Computed values

Task: estimate the DFT (PBEsol) result for Ru2CoAl3 in P-3m1.
Answer: formation energy from the elements -0.6 eV per atom

Q: What does r2SCAN+rVV10 give for Zr3S2Se4 in R3 (at a pressure of 1 GPa)?
A: The calculated band gap E_g is 0.6 eV.